Q: What does r2SCAN meta-GGA give for TaCuAu4 (P4/mmm)?
A: The reflectivity at 450 nm is 47 %, the reflectivity at 550 nm is 62 %, the reflectivity at 633 nm is 69 % and the reflectivity at 650 nm is 70 %.

Q: What does r2SCAN meta-GGA give for FeCoGa2 (I4/mmm, no. 139)?
A: The reflectivity at 450 nm is 47 %, the reflectivity at 550 nm is 48 %, the reflectivity at 633 nm is 54 % and the reflectivity at 650 nm is 54 %.

Task: estimate the r2SCAN meta-GGA result for Ba2Au3Ga4Ge (P-4m2).
Answer: reflectivity at 450 nm 54 %, reflectivity at 550 nm 57 %, reflectivity at 633 nm 61 % and reflectivity at 650 nm 61 %

Q: What does r2SCAN meta-GGA give for SrRh6B4 (P6/mmm, no. 191)?
A: The reflectivity at 450 nm is 41 %, the reflectivity at 550 nm is 50 %, the reflectivity at 633 nm is 54 % and the reflectivity at 650 nm is 55 %.

Task: estimate the r2SCAN meta-GGA result for LaY3Cu2 (P4/mmm).
Answer: reflectivity at 450 nm 52 %, reflectivity at 550 nm 60 %, reflectivity at 633 nm 61 % and reflectivity at 650 nm 63 %

Task: estimate the r2SCAN meta-GGA result for MgBe13 (Fm-3c, no. 226).
Answer: reflectivity at 450 nm 59 %, reflectivity at 550 nm 62 %, reflectivity at 633 nm 58 % and reflectivity at 650 nm 57 %

Task: estimate the r2SCAN meta-GGA result for ScSe (P63/mmc).
Answer: reflectivity at 450 nm 23 %, reflectivity at 550 nm 39 %, reflectivity at 633 nm 37 % and reflectivity at 650 nm 37 %

Task: estimate the r2SCAN meta-GGA result for Sr2Pd5Ga4 (Fmmm).
Answer: reflectivity at 450 nm 50 %, reflectivity at 550 nm 59 %, reflectivity at 633 nm 64 % and reflectivity at 650 nm 64 %

Q: What does r2SCAN meta-GGA give for Sc5Rh4Ag (P4/mmm, no. 123)?
A: The reflectivity at 450 nm is 30 %, the reflectivity at 550 nm is 42 %, the reflectivity at 633 nm is 59 % and the reflectivity at 650 nm is 60 %.

Task: estimate the r2SCAN meta-GGA result for Ba2Mg6Ag3 (P-62m, no. 189).
Answer: reflectivity at 450 nm 75 %, reflectivity at 550 nm 72 %, reflectivity at 633 nm 75 % and reflectivity at 650 nm 77 %

Task: estimate the r2SCAN meta-GGA result for Hf4Ag3Au (P4mm).
Answer: reflectivity at 450 nm 56 %, reflectivity at 550 nm 52 %, reflectivity at 633 nm 51 % and reflectivity at 650 nm 51 %

Task: estimate the r2SCAN+rVV10 result for CuTe3 (R-3m, no. 166).
Answer: reflectivity at 450 nm 87 %, reflectivity at 550 nm 88 %, reflectivity at 633 nm 88 % and reflectivity at 650 nm 88 %

Q: What does r2SCAN meta-GGA give for Sr3Pd8In (R3m, no. 160)?
A: The reflectivity at 450 nm is 51 %, the reflectivity at 550 nm is 56 %, the reflectivity at 633 nm is 60 % and the reflectivity at 650 nm is 61 %.

Q: What does r2SCAN meta-GGA give for Ba3Sb2O7 (I4/mmm, no. 139)?
A: The reflectivity at 450 nm is 9 %, the reflectivity at 550 nm is 5 %, the reflectivity at 633 nm is 1 % and the reflectivity at 650 nm is 0.0 %.

Q: What does r2SCAN meta-GGA give for PtGe (P63/mmc)?
A: The reflectivity at 450 nm is 61 %, the reflectivity at 550 nm is 58 %, the reflectivity at 633 nm is 58 % and the reflectivity at 650 nm is 58 %.

Q: What does r2SCAN meta-GGA give for Rh2ZnSi (Fm-3m, no. 225)?
A: The reflectivity at 450 nm is 50 %, the reflectivity at 550 nm is 44 %, the reflectivity at 633 nm is 44 % and the reflectivity at 650 nm is 44 %.

Q: What does r2SCAN+rVV10 give for AgBi4Te7 (P-3m1, no. 164)?
A: The reflectivity at 450 nm is 69 %, the reflectivity at 550 nm is 63 %, the reflectivity at 633 nm is 63 % and the reflectivity at 650 nm is 62 %.

Q: What does r2SCAN meta-GGA give for Ag4AuF (P4/mmm, no. 123)?
A: The reflectivity at 450 nm is 38 %, the reflectivity at 550 nm is 66 %, the reflectivity at 633 nm is 82 % and the reflectivity at 650 nm is 82 %.

Task: estimate the r2SCAN meta-GGA result for YSc2Ru2 (P4/mbm, no. 127).
Answer: reflectivity at 450 nm 53 %, reflectivity at 550 nm 54 %, reflectivity at 633 nm 55 % and reflectivity at 650 nm 57 %

Task: estimate the r2SCAN meta-GGA result for Y2CuZn5 (Cmcm, no. 63).
Answer: reflectivity at 450 nm 46 %, reflectivity at 550 nm 64 %, reflectivity at 633 nm 70 % and reflectivity at 650 nm 71 %

Q: What does r2SCAN meta-GGA give for Ba2Pt6CuSi (R-3m, no. 166)?
A: The reflectivity at 450 nm is 52 %, the reflectivity at 550 nm is 52 %, the reflectivity at 633 nm is 54 % and the reflectivity at 650 nm is 54 %.

Task: estimate the r2SCAN meta-GGA result for Ag6CuSe4 (I-42m).
Answer: reflectivity at 450 nm 30 %, reflectivity at 550 nm 31 %, reflectivity at 633 nm 28 % and reflectivity at 650 nm 27 %

Task: estimate the r2SCAN meta-GGA result for copper.
Answer: reflectivity at 450 nm 58 %, reflectivity at 550 nm 67 %, reflectivity at 633 nm 70 % and reflectivity at 650 nm 71 %

Task: estimate the r2SCAN meta-GGA result for SrGa5 (I4/mmm, no. 139).
Answer: reflectivity at 450 nm 58 %, reflectivity at 550 nm 60 %, reflectivity at 633 nm 60 % and reflectivity at 650 nm 60 %